Computed values

Pt2Ag2MgPb (No. 44) by WC (remark: doubtful: it includes the strain energy of another functional's geometry) -> formation energy referenced to the Imma phases of PtAgPb and PtAgMg -5.971 meV atom⁻¹
Pt4Ag4Mg3Pb (No. 25) by MACE-MPA-0 (machine-learned potential) (remark: doubtful: the cell and its end members may not have kept one structure) -> formation energy referenced to the Imma phases of PtAgPb and PtAgMg -1.263 meV atom⁻¹